First-principles data

Calculations on tetragonal ordered V3W0.5Mo0.5 (P4/mmm) with DFT (r2SCAN) yield a nearest-neighbour bond length d(V–Mo) of 2.62 angstrom, a shortest V–V bond length of 2.62 angstrom and a nearest-neighbour bond length d(V–W) of 2.63 angstrom.

Calculations on tetragonal ordered La3In0.5Al0.5 (P4/mmm) with DFT (r2SCAN) yield a nearest-neighbour bond length d(La–Al) of 3.52 angstrom, a shortest La–La bond length of 3.52 angstrom and a nearest-neighbour bond length d(La–In) of 3.56 angstrom.

With r2SCAN+U, we obtain for triclinic CrF5Fe (P-1) a nearest-neighbour bond length d(Cr–F) of 1.87 angstrom and a nearest-neighbour bond length d(Fe–F) of 1.93 angstrom.

Calculations on Rb3KMn2Cl8 (P-3m1) with r2SCAN+U+rVV10 yield a nearest-neighbour bond length d(Mn–Cl) of 2.30 angstrom, a nearest-neighbour bond length d(K–Cl) of 2.91 angstrom and a nearest-neighbour bond length d(Rb–Cl) of 3.09 angstrom.

Calculations on PuZrN2Te (P21/m) with DFT (r2SCAN) yield a nearest-neighbour bond length d(Zr–N) of 2.11 angstrom, a nearest-neighbour bond length d(Pu–N) of 2.23 angstrom and a nearest-neighbour bond length d(Zr–Te) of 3.07 angstrom.

Calculations on tetragonal CrP2RuSr (I-4m2) with DFT (r2SCAN) yield a nearest-neighbour bond length d(Cr–P) of 2.34 angstrom, a nearest-neighbour bond length d(Ru–P) of 2.34 angstrom and a nearest-neighbour bond length d(Sr–P) of 3.29 angstrom.

With DFT (r2SCAN), we obtain for hexagonal HfZr5 (P-62m) a nearest-neighbour bond length d(Hf–Zr) of 3.16 angstrom and a shortest Zr–Zr bond length of 3.18 angstrom.

Calculations on Ca2Mg12In7 (P-3) with DFT (r2SCAN) yield a nearest-neighbour bond length d(Mg–In) of 2.92 angstrom and a nearest-neighbour bond length d(Ca–In) of 3.34 angstrom.

With DFT (r2SCAN), we obtain for Ca2Au3Sn (Pmm2) a nearest-neighbour bond length d(Au–Sn) of 2.68 angstrom, a shortest Au–Au bond length of 2.76 angstrom and a nearest-neighbour bond length d(Ca–Au) of 3.12 angstrom.

With DFT (r2SCAN), we obtain for hexagonal AuZn5 (P-62m) a shortest Zn–Zn bond length of 2.70 angstrom and a nearest-neighbour bond length d(Au–Zn) of 2.73 angstrom.

With DFT (r2SCAN), we obtain for monoclinic Ag3F8Zn2 (C2/m) a nearest-neighbour bond length d(Zn–F) of 2.01 angstrom and a nearest-neighbour bond length d(Ag–F) of 2.18 angstrom.

Calculations on LaO (P63/m) with r2SCAN+rVV10 yield a nearest-neighbour bond length d(La–O) of 2.36 angstrom.

With r2SCAN+U+rVV10, we obtain for monoclinic Br5CoKPb (C2/c) a nearest-neighbour bond length d(Co–Br) of 2.41 angstrom, a nearest-neighbour bond length d(Pb–Br) of 2.91 angstrom and a nearest-neighbour bond length d(K–Br) of 3.18 angstrom.

Calculations on tetragonal BaCa4Sr8 (I4/m) with DFT (r2SCAN) yield a shortest Ca–Ca bond length of 3.95 angstrom, a nearest-neighbour bond length d(Sr–Ca) of 4.03 angstrom, a shortest Sr–Sr bond length of 4.07 angstrom and a nearest-neighbour bond length d(Ba–Sr) of 4.15 angstrom.

With r2SCAN+rVV10, we obtain for rhombohedral Cl6Li2Se (R-3) a nearest-neighbour bond length d(Se–Cl) of 2.42 angstrom and a nearest-neighbour bond length d(Li–Cl) of 2.53 angstrom.

With DFT (r2SCAN), we obtain for hexagonal BiInN2Sc4 (P-6m2) a nearest-neighbour bond length d(Sc–N) of 2.23 angstrom, a nearest-neighbour bond length d(Sc–Bi) of 3.11 angstrom and a nearest-neighbour bond length d(Sc–In) of 3.14 angstrom.